Simulation summary

| formula | case | functional | remark | ²⁹Si HFC Axx (principal value of smallest magnitude) [MHz] | ²⁹Si A-tensor principal component of second-largest magnitude [MHz] | largest-magnitude principal value of the ²⁹Si hyperfine tensor [MHz] |
|---|---|---|---|---|---|---|
| Si | defect pair of a substitutional selenium impurity and a substitutional zinc impurity, charge +1, spin 1/2, about Cs symmetry, nucleus: Si with 4 Si at 2.35 to 2.36 Å, 3.8 Å from the atom with the most spin, mean of 2 alike, the lower in isotropic coupling's size of 2 such | HSE06 hybrid DFT | probably depends on the cell's size; the isotropic part lacks core polarization | -1.08 | -1.14 | -8.48 |
| β-Si3N4 | substitutional osmium on the silicon site, charge -1, spin 1/2, about Cs symmetry, nucleus: Si with 4 N at 1.67 to 1.73 Å, 3.15 Å from the atom with the most spin | HSE06 hybrid DFT | the isotropic part lacks core polarization | -9.91 | -10.4 | -14.4 |
| 4H-SiC | substitutional palladium on the silicon site, 4H polytype, charge +1, spin 1/2, on the hexagonal site of Si, about C3v symmetry, nucleus: Si with 4 C at 1.86 to 1.88 Å, 1.86 Å from the atom with the most spin, mean of 3 alike | HSE06 hybrid DFT | the isotropic part lacks core polarization | 18.2 | 18.5 | 18.8 |